r2SCAN on r2SCAN+rVV10 geometries run on clean (0001) surface of ruthenium, C atom (bonded to 3 H and C; one of 3 alike) of intact adsorbed tBuNH2, surface concentration Γ = 0.99 nm⁻² finished: Q_Bader of C (ground state) = 0.04 e, C Bader charge (core-hole state, incl. hole charge) = -1.10 e, ΔN_Bader of the adsorbate (core-hole state minus ground state, overestimates charge transfer) = 0.39, CLS_max − CLS_min for C 1s over like atoms (initial state) = 0.09 eV
r2SCAN on r2SCAN+rVV10 geometries run on α-cristobalite SiO2(101) with 4.9 single silanols per nm², C atom (in C2H5F4W; bonded to 2 H, C and W) of the adsorbed product of the step O-WF5* + BEt3 → O-WEtF4* + BEt2F (earlier: WF6 binds at O-H and loses F as HF), coverage 0.61 per nm² (remark: the product may have lower forms) finished: Q_Bader of C (ground state) = -0.35 e, C Bader charge (core-hole state, incl. hole charge) = -1.20 e, ΔN_Bader of the adsorbate (core-hole state minus ground state, overestimates charge transfer) = 0.14
r2SCAN on r2SCAN+rVV10 geometries run on clean (110) surface of molybdenum, C atom (in C6H6N; bonded to H and 2 C, and to Mo of the surface; C-C 1.43 to 1.46 Å, C-surface Mo 2.25 Å; one of 2 alike) of the adsorbed product of the step aniline → NHPh* + H* (aniline dissociates at a bond to H), surface concentration Γ = 0.89 nm⁻² (remark: the product may have lower forms) finished: Q_Bader of C (ground state) = -0.19 e, C Bader charge (core-hole state, incl. hole charge) = -1.27 e, ΔN_Bader of the adsorbate (core-hole state minus ground state, overestimates charge transfer) = 0.86, CLS_max − CLS_min for C 1s over like atoms (initial state) = 0.23 eV
r2SCAN run on sapphire (aluminum(III) oxide), C–N defect pair (C_Al–N_O), charge 0, atom: C with 1 N at 1.29 Å and 2 O at 1.36 to 1.37 Å, part of the defect finished: QTAIM atomic charge of C in the ground state = 1.98 e
r2SCAN on r2SCAN+rVV10 geometries run on pristine (001) facet of m-HfO₂, C atom (bonded to H, N and C; one of 2 alike) of intact adsorbed pyridine, surface concentration Γ = 0.95 nm⁻² (remark: the surface is metastable, as it has a lower form; a bond of the surface opens) finished: Q_Bader of C (ground state) = 0.41 e, C Bader charge (core-hole state, incl. hole charge) = -0.70 e, ΔN_Bader of the adsorbate (core-hole state minus ground state, overestimates charge transfer) = 0.15, CLS_max − CLS_min for C 1s over like atoms (initial state) = 0.19 eV
r2SCAN on r2SCAN+rVV10 geometries run on bare Si(100) p(2×2) surface with tilted dimers, C atom (in C4H10AlO; bonded to 3 H and C; one of 2 alike) of reacted AlMe2(OiPr) (split into C4H10AlO (on Si) and CH3 (on Si)), surface concentration Γ = 0.85 nm⁻² (remark: other products may be lower) finished: Q_Bader of C (ground state) = 0.07 e, C Bader charge (core-hole state, incl. hole charge) = -1.13 e, ΔN_Bader of the adsorbate (core-hole state minus ground state, overestimates charge transfer) = 0.18, CLS_max − CLS_min for C 1s over like atoms (initial state) = 0.33 eV
r2SCAN on r2SCAN+rVV10 geometries run on gaseous (tert-butylimido)tris(ethylmethylamido)tantalum (Ta(NtBu)(NEtMe)3), C atom (bonded to 3 H and C; C-C 1.53 Å; one of 3 alike), molecule in isolation finished: Q_Bader of C (ground state) = -0.04 e, C Bader charge (core-hole state, incl. hole charge) = -1.05 e
r2SCAN on r2SCAN+rVV10 geometries run on clean (110) surface of tungsten, C atom (in C10H10Hf; bonded to H and 2 C, and to 2 W of the surface; one of 2 alike) of reacted HfCp2Me2 (split into C10H10Hf (on W) and 2 × CH3 (on W)), surface concentration Γ = 0.88 nm⁻² (remark: other products may be lower) finished: Q_Bader of C (ground state) = -0.36 e, C Bader charge (core-hole state, incl. hole charge) = -1.18 e, ΔN_Bader of the adsorbate (core-hole state minus ground state, overestimates charge transfer) = 0.85
r2SCAN run on 4H-SiC in P63mc, F on C's site next to a vacancy of Si, 4H polytype, charge -1, on the Si site with 4 C at 1.88 to 1.89 Å and the C site with 4 Si at 1.88 to 1.90 Å, atom: C with 3 Si at 1.77 to 1.79 Å, 2.0 Å from the defect finished: QTAIM atomic charge of C in the ground state = -2.64 e, C Bader charge variation ΔQ with respect to the perfect lattice = 0.09 e
r2SCAN on r2SCAN+rVV10 geometries run on clean (100) surface of TiN, C atom (in C5H9O2; bonded to 4 C) of reacted tBuCOOH (split into C5H9O2 (on Ti) and H (on Ti)), surface concentration Γ = 0.86 nm⁻² (remark: other products may be lower) finished: Q_Bader of C (ground state) = 0.07 e
r2SCAN on r2SCAN+rVV10 geometries run on gaseous ethylenediamine, C atom (bonded to 2 H, N and C; one of 2 alike), molecule in isolation finished: Q_Bader of C (ground state) = 0.40 e, C Bader charge (core-hole state, incl. hole charge) = -0.75 e, CLS_max − CLS_min for C 1s over like atoms (initial state) = 0.09 eV
r2SCAN on r2SCAN+rVV10 geometries run on clean (111) surface of iridium, C atom (in C14H17Ru; bonded to 3 H and C; 3.3 Å above the adsorbate-free surface's top heavy atom) of reacted Ru(EtCp)2 (split into C14H17Ru (on Ir) and H (on Ir)), surface concentration Γ = 0.98 nm⁻² (remark: other products may be lower) finished: Q_Bader of C (ground state) = -0.02 e, C Bader charge (core-hole state, incl. hole charge) = -1.13 e, ΔN_Bader of the adsorbate (core-hole state minus ground state, overestimates charge transfer) = 0.61
r2SCAN on r2SCAN+rVV10 geometries run on gaseous (3-dimethylaminopropyl)dimethylindium (InMe2(dmp)), C atom (bonded to 2 H, C and In), molecule in isolation finished: Q_Bader of C (ground state) = -0.30 e, C Bader charge (core-hole state, incl. hole charge) = -1.10 e
r2SCAN on r2SCAN+rVV10 geometries run on clean (111) surface of rhodium, C atom (bonded to 3 H and Si; one of 3 alike) of intact adsorbed SiMe3Cl, surface concentration Γ = 1.01 nm⁻² (remark: at best metastable, as a reacted form is lower; the hole is probably overscreened in this small cell) finished: C Bader charge (core-hole state, incl. hole charge) = -1.46 e, ΔN_Bader of the adsorbate (core-hole state minus ground state, overestimates charge transfer) = 0.35